First-principles data

* Na3 P1 S4 in Pmn2₁: r2SCAN (remark: doubtful: two programs disagree under PBEsol) RI at 193 nm 2.069
* cadmium oxide CdO in P6₃/mmc, (0001) slab, film 9.5 angstroms in thickness: PBEsol CBM depth below vacuum 5.03 eV
* scandium hafnium nitride ScHfN₂ in P6₃/mmc: HSE06 D(E) averaged from about 0.4 eV below to about 0.4 eV above EF 0.225 states/eV per atom
* Mo1 S4 Se2 W2 in P6̄m2, vanadium-for-molybdenum substitution, on 1 of 4 sublattice sites: r²SCAN+D3(BJ) energy of substitution 0.15 eV
* CaCu3Sn4O12 in Im-3, S substituting for O, 1 in 24: r2SCAN unit-cell parameter a 7.739 Å, mean dopant-site bond length (CN = 3) 2.273 Å, volume change per atom 2.945 %
* intermetallic IrRh₃ in I4/mmm, Mn_Rh (site 1 of 2), on 1 of 24 sublattice sites: r2SCAN (remark: doubtful) total magnetic moment per cell 3.748 μB
* palladium zinc silicide Pd₅Zn₂Si in Pbam, (100) slab, film 8.1 angstroms in thickness: r2SCAN work function φ 4.46 eV
* Al4 Ge3 Mn4 Si1 in I4mm: PBEsol formation enthalpy -0.27 eV atom⁻¹
* intermetallic CoPt in P4/nmm, (001) slab, film 14.4 angstroms in thickness: r2SCAN D(E) averaged from about 0.2 eV below to about 0.2 eV above EF 0.837 states/eV per atom, spin polarization P close to the Fermi level -62.12 %, largest on-site spin moment 2.177 μB
* Co3AgCu3 in I4mm, Li substituting for Cu (next to 4 Co and 8 Cu), 1 in 15: r2SCAN unit-cell parameter a 2.603 Å, length of lattice vector c 25.01 Å, mean dopant-site bond length (CN = 12) 2.563 Å, volume change per atom 0.117 %
* TlCdF2Cl in P4mm, neutral H interstitial, 30-atom cell, from the pure elements: vdW-DF2 (remark: doubtful: it includes the strain energy of another functional's geometry) defect formation enthalpy ΔHf 1.93 eV
* Cs2InCl5 in I4mm, neutral Cl vacancy (5-fold site), 32-atom cell, from the pure elements: PBEsol defect formation enthalpy ΔHf 2.68 eV